DFT results

Formula  Symmetry  Method  Calculated band gap [eV]
Sr2HgTaO6  P-1  r²SCAN+D3  0.00
Zn3Si2As6H4  I-42d  evGW0  2.64